Calculated properties

Within r2SCAN+rVV10, a polar o-phase (Pca21) HfO$_2$ (001) film with 6 layers of metal ions and vacuum on both sides (polar axis [001], 26 Å² surface cell with 1 × (N substituted for O on the P+ surface, H⁺ adsorbed on the P− surface)) (remark: not checked against measurements) is found to have a surface stress σ$_s$ parallel to the 5.01 Å side of the cell (+ tensile, − compressive) of -0.08 N/m, an in-plane surface stress normal to the 5.01 Å lattice vector (positive = tensile) of -2.15 N/m and an absolute shear surface stress along the 5.01 Å lattice vector of 0.72 N/m.